Simulation summary

With ωB97M-V//ωB97X-D3(BJ), we obtain for the gas-phase dissociation Sn(O)Me2⁺ → SnMe2⁺ + O (remark: not checked against measurements; the ion is at best metastable) a reaction energy for dissociation at 0 K of 3.08 eV.
Calculations on the gas-phase dissociation Si(vinyl)2⁻ → Si(vinyl) + C2H3⁻ with ωB97M-V//ωB97X-D3(BJ) (remark: not checked against measurements) yield a reaction energy for dissociation at 0 K of 3.86 eV.
Calculations on the gas-phase dissociation ZnCpEt⁻ (rearranged) → ZnCp + C2H5⁻ with ωB97M-V//ωB97X-D3(BJ) (remark: not checked against measurements; the ion is at best metastable) yield a reaction energy for dissociation at 0 K of 2.86 eV.
With ωB97M-V//ωB97X-D3(BJ), we obtain for the gas-phase dissociation C2HF5⁻ (much stretched) → CHF2CF2 + F⁻ (parent molecule: pentafluoroethane) (remark: not checked against measurements; the ion is at best metastable) a reaction energy for dissociation at 0 K of 1.24 eV.